Simulation summary

Task: estimate the r2SCAN result for hexagonal CsLaTe2 in P63/mmc.
Answer: m_h* (harmonic average over directions) 0.695 m_0, polycrystalline shear modulus in the Voigt-Reuss-Hill approximation 14.32 GPa, Young's modulus E in the Hill approximation 36.27 GPa, elastic tensor component C11 43.61 GPa and elastic tensor component C12 17.30 GPa

Task: estimate the HSE12s result for hexagonal Mo4CuGeC2 in P-6m2.
Answer: calculated band gap 0.00 eV

Task: estimate the PBEsol result for orthorhombic Mn3CdO4 in Pmmm (remark: not the ground state).
Answer: average volume per atom 11.4 A^3/atom

Task: estimate the SevenNet-0 (machine-learned potential) result for Cr4AuGeC2 in P-6m2.
Answer: polycrystalline shear modulus in the Voigt-Reuss-Hill approximation 65.63 GPa, Young's modulus E in the Hill approximation 178.2 GPa, elastic tensor component C11 298.9 GPa, elastic tensor component C12 188.0 GPa, elastic tensor component C13 145.3 GPa and elastic tensor component C33 322.4 GPa

Q: What does r2SCAN give for orthorhombic BaPbSn2O6 in Pmm2 (-3% biaxial strain in the (010) plane)?
A: The longest Pb bond length in the first coordination shell is 2.640 angstrom and the strain along the (010) plane normal is 2.090 %.

Q: What does PBEsol give for orthorhombic CePtZn2 in Cmcm?
A: The calculated band gap is 0.00 eV.

Q: What does rVV10 give for TaSn3SSe7 in P3m1 (+1% biaxial strain in the (0001) plane, other dimensions held)?
A: The calculated band gap is 0.00 eV.

Task: estimate the HSE06 result for tetragonal Pb2HfNbO6 in P4/mmm (remark: doubtful: it includes the strain energy of another functional's geometry).
Answer: formation energy from the elements -2.21 eV atom⁻¹

Task: estimate the SevenNet-0 (machine-learned potential) result for tetragonal Ba2CaRuSe6 in I4/m (+2.4% biaxial strain in the (001) plane).
Answer: elastic strain energy 9.332 meV/atom and ⟨σ_∥⟩ (tension positive) 2.101 GPa

Task: estimate the SevenNet-l3i5 (machine-learned potential) result for trigonal LaBiCu2O4 in P-3m1.
Answer: bulk modulus K 107 GPa

Task: estimate the r2SCAN result for orthorhombic HfRuGe in Pnma (-0.5% biaxial strain in the (100) plane).
Answer: lattice constant a 6.459 angstrom, cell parameter along the b axis 4.116 angstrom, lattice constant c 7.372 angstrom, crystal density 11.94 g/cm^3, mean nearest-neighbor separation 2.584 angstrom and shortest Ru–neighbor distance in the first coordination shell 2.464 angstrom

Q: What does r2SCAN+D3(BJ) give for orthorhombic HfBr2Cl in Amm2?
A: The average volume per atom is 29.2 A^3/atom.